Calculated properties

[SCAN] cubic AlP: cell volume per atom = 20.4 A^3/atom
[DFT (LDA)] Si2GeSn (Pmm2, No. 25), +3% shear strain between [100] and [001]: computed E_gap = 0.00 eV